First-principles data

## Co diffusion along the coincidence interface of Cu(111) with Al-terminated wurtzite AlN(0001), matched at 13:9 surface cells, rotated by 13.9°, AlN strained by -2.2% and -2.2%
r²SCAN results
remark: this method missed its lab check; an idealized interface
E$_{m}$ of the substitutional Co–Cu vacancy pair along [$\bar{1}$01]: 0.96 eV
E$_{m}$ of the substitutional Co–Cu vacancy pair along [1$\bar{2}$1]: 0.96 eV
Co interstitial(cy) migration barrier along [$\bar{1}$01]: 0.85 eV
Co interstitial(cy) migration barrier along [1$\bar{2}$1]: 0.85 eV